Formula; System; Functional; Remark; Result
sapphire (Al2O3); Pt interstitial defect (Pt_i), q = +1, S = 1/2, approximately C1 symmetry; PBEsol on HSE06 geometries; -; "total net spin on aluminum atoms 0.00 electrons; total net spin on oxygen atoms 0.40 electrons; total net spin on platinum atoms 0.60 electrons"
aluminum nitride AlN; Ge–Zr complex (Ge_Al–Zr_Al), q = +1, S = 1/2, approximate Cs symmetry; HSE; this charge is never the stable one; "total net spin on aluminum atoms 0.15 electrons; total net spin on germanium atoms 0.02 electrons; total net spin on nitrogen atoms 0.23 electrons; total net spin on zirconium atoms 0.60 electrons"